With GGA-PBEsol, we obtain for adsorbed H* on the (110) facet of NiAl (Pm3̄m, no. 221) (unreconstructed vicinal (5 4 1̄) surface, steps along [11̄1], 10.5 Å terraces, one H per 9.9 Å of step, H at the step bonded to 1 step-edge Ni and 1 step-edge Al) (remark: converged only to about 0.04 eV) a WF shift vs. the pristine surface of 0.07 eV.